| compound | symmetry | system | method | result | lab value |
|---|---|---|---|---|---|
| Co2TiSnO6 | R3, rhombohedral | - | rigid-ion Morse (force field) | shear modulus (VRH average) 66.24 GPa; VRH Young's modulus 172.9 GPa; highest Γ-point phonon frequency of the simulation cell 765.3 cm^-1; mixing energy relative to CoTiO3 and CoSnO3 in the R-3 structure 1.435 meV/atom; νH 0.305; polycrystalline longitudinal sound velocity 6.421 km s⁻¹ | - |
| fcc Cu | - | (111) surface, 8.3 Å slab | GGA-PBEsol | surface energy σ 1.60 J/m² | Cu (Fm-3m): mean surface energy 1.7 J/m² (approximate, solid-vapour) |